Simulation summary

L10 NiCo, (201) surface plane
functional: DFT (r2SCAN)
E_vac − EF: 4.65 eV

Al₂OsRe₂ [I4/mmm, #139], (105) surface plane
functional: DFT (r2SCAN)
E_vac − EF: 4.87 eV

Cd₃Li [Pm-3m, #221], (110) surface plane
functional: DFT (LDA)
E_vac − EF: 4.29 eV

PtGa [P63/mmc], (10-10) surface
functional: DFT (r2SCAN)
E_vac − EF: 4.48 eV

Au₅Sc₆ [Immm, #71], (100) surface plane
functional: DFT (r2SCAN)
E_vac − EF: 3.58 eV

Li2PdAg [Fm-3m], (311) surface
functional: DFT (r2SCAN)
E_vac − EF: 3.29 eV

MoVSc₂C₄ [P6₃/mmc, #194], (10-12) surface plane
functional: DFT (PBEsol)
E_vac − EF: 3.63 eV

InTe [P6₃/mmc, #194], (0001) surface plane
functional: r2SCAN+rVV10
E_vac − EF: 4.06 eV

MnCoGe [Pnma], (112) surface
functional: DFT (r2SCAN)
E_vac − EF: 4.49 eV

ordered Ta₀.₇₅Nb₀.₂₅ [Pm-3n, #223], (211) surface plane
functional: DFT (r2SCAN)
E_vac − EF: 4.02 eV

BiSnIn [P6₃/mmc, #194], (11-20) surface plane
functional: r2SCAN+rVV10
E_vac − EF: 4.08 eV

GaNi₁₁Ge₆O₂₄ [P-3m1, #164], (10-10) surface plane
functional: DFT (r2SCAN)
E_vac − EF: 5.32 eV

RuC [F-43m], (110) surface
functional: DFT (r2SCAN)
E_vac − EF: 4.71 eV

Nb6PtAl [Pm-3], (201) surface
functional: DFT (r2SCAN)
E_vac − EF: 4.10 eV

ordered Cu₂Se₂.₅S₀.₅ [Pmmn, #59], (101) surface plane
functional: DFT (r2SCAN)
E_vac − EF: 5.46 eV

MnP-type CoAs, (001) surface plane
functional: DFT (r2SCAN)
E_vac − EF: 4.98 eV

CoMnSi₃ [Pbcn, #60], (021) surface plane, no spin
functional: DFT (r2SCAN)
E_vac − EF: 4.65 eV

Zn4P6N12S [I-43m], (110) surface
functional: DFT (r2SCAN)
E_vac − EF: 6.43 eV

BaCu3AuTe2 [P4/nmm], (103) surface
functional: DFT (PBEsol)
E_vac − EF: 3.83 eV

Sn₂Cu₄Sr [I4/mcm, #140], (101) surface plane
functional: DFT (r2SCAN)
E_vac − EF: 3.86 eV

Pt₂LaCa₇ [C2/m, #12], (001) surface plane
functional: DFT (r2SCAN)
E_vac − EF: 2.84 eV

YMg2Si2 [P4/mmm], (110) surface
functional: DFT (r2SCAN)
E_vac − EF: 3.86 eV

Ta5AlSb2 [I4/mcm], (110) surface
functional: r2SCAN+rVV10
E_vac − EF: 4.37 eV

LiIn2Ga4 [Fmmm], (131) surface
functional: DFT (r2SCAN)
E_vac − EF: 3.93 eV

Rh₄Si₃As [Cmc2₁, #36], (110) surface plane
functional: DFT (r2SCAN)
E_vac − EF: 4.91 eV

Cu₃Mg [Pm-3m, #221], (111) surface plane
functional: DFT (r2SCAN)
E_vac − EF: 4.28 eV

A15 IrMo₃, (310) surface plane
functional: DFT (PBEsol)
E_vac − EF: 4.51 eV

CuTe [Fm-3m, #225], (311) surface plane
functional: r2SCAN+rVV10
E_vac − EF: 4.99 eV

Cu₃Se₄ [P-3m1, #164], (01-12) surface plane
functional: r2SCAN+rVV10
E_vac − EF: 5.17 eV

PdBa₂ [I4₁/amd, #141], (100) surface plane
functional: DFT (r2SCAN)
E_vac − EF: 2.32 eV

WTiO₄ [Cmcm, #63], (010) surface plane
functional: r2SCAN+rVV10
E_vac − EF: 5.21 eV

PtSnO4 [P-421m], (110) surface
functional: DFT (r2SCAN)
E_vac − EF: 6.91 eV